First-principles data

TiN (Fm-3m), dissolved Ga, chemical-potential range limited by precipitation of the pure elements or by vacancies forming spontaneously, without other compounds as competing phases by optB86b-vdW on r²SCAN geometries (remark: the same calculation in r2SCAN missed its lab check) → equilibrium E_a for N-vacancy-assisted diffusion from the ground-state site, Ti-rich 3.74 eV, equilibrium activation energy Q for diffusion via N vacancies in the N-rich limit, measured from its lowest-energy site 11.28 eV
VN (P-6m2), dissolved Ni, chemical-potential range limited by precipitation of the pure elements or by vacancies forming spontaneously, without other compounds as competing phases by RPBE on r²SCAN geometries (remark: the same calculation in r2SCAN missed its lab check; this route is in doubt) → equilibrium E_a for N-vacancy-assisted diffusion from the ground-state site, V-rich 4.26 eV, equilibrium activation energy Q for diffusion via N vacancies in the N-rich limit, measured from its lowest-energy site 10.09 eV